ferrous aluminate (FeAl2O4) (space group I41/amd); r2SCAN+U; max. atomic moment: 3.32 Bohr magnetons; magnetic polarization J: 0.00 T; ferromagnetic stabilization energy relative to the lowest competing magnetic order: -15 meV per magnetic atom
NpB6O12 (space group R-3); r²SCAN (remark: the magnetic order is undecided); max. atomic moment: 1.01 Bohr magnetons; magnetic polarization J: 0.05 T; ferromagnetic stabilization energy relative to the lowest competing magnetic order: 0.0 meV per magnetic atom
nickel(II) metavanadate (NiV2O6) (space group Pmc21); r2SCAN+U (remark: the magnetic order is undecided); max. atomic moment: 1.68 Bohr magnetons; magnetic polarization J: 0.21 T; ferromagnetic stabilization energy relative to the lowest competing magnetic order: 0.0 meV per magnetic atom
MgCoPt2 (space group I4/mmm); r²SCAN; max. atomic moment: 2.16 Bohr magnetons; magnetic polarization J: 0.47 T; absolute spin polarisation at the Fermi level: 34 %; ferromagnetic stabilization energy relative to the lowest competing magnetic order: 8 meV per magnetic atom